DFT results

orthorhombic HfZrTiN₃ in No. 42 was studied in DFT (r2SCAN), where its density of states within about 0.4 eV of the Fermi level equals 0.341 states/eV per atom.
Antimony incorporated on the phosphorus sublattice in tetragonal SrCo₂P₂ in No. 139 (25% Sb) was studied in rSCAN, where its density of states within about 0.4 eV of the Fermi level equals 0.561 states/eV per atom, its spin polarisation near the Fermi level equals 24.42 %, its net spin moment of the cell equals 2.137 μB and its largest spin moment on one atom equals 0.558 μB.
Within DFT-PBE, arsenic incorporated on the sulfur sublattice in tetragonal Cd₂SSe in No. 123 (12.5% As) (remark: doubtful) is found to have a density of states within about 0.4 eV of the Fermi level of 0.226 states/eV per atom.
A neutral tungsten vacancy (site 3 of 3) in trigonal W₃MoN₄ in No. 156 (32-atom cell) was studied in WC, where its density of states within about 0.4 eV of the Fermi level equals 0.602 states/eV per atom.
Within WC, Au substituting for Cu in NiCuAl2 in P4/mmm (25% Au) (remark: doubtful: the average over energy may be far from the value at the Fermi level itself, and can even change the other way) is found to have a density of states within about 0.4 eV of the Fermi level of 0.253 states/eV per atom.
Within DFT-PBE, a neutral titanium-on-niobium antisite in tetragonal TiNbO₄ in No. 113 (24-atom cell) (remark: doubtful) is found to have a density of states within about 0.4 eV of the Fermi level of 0.446 states/eV per atom, a spin polarisation near the Fermi level of 33.90 %, a net spin moment of the cell of 2.083 μB and a largest spin moment on one atom of 0.228 μB.
Within DFT (LDA), triclinic CSi₇ in No. 1 (under -0.75% of biaxial strain in the (001) plane (on the ordered crystal's own axes)) is found to have a density of states within about 0.4 eV of the Fermi level of 0.079 states/eV per atom.
Tin incorporated on the silicon sublattice in CsCl-type RuSi in No. 221 (1 in 16) was studied in DFT-PBE, where its density of states within about 0.4 eV of the Fermi level equals 0.174 states/eV per atom.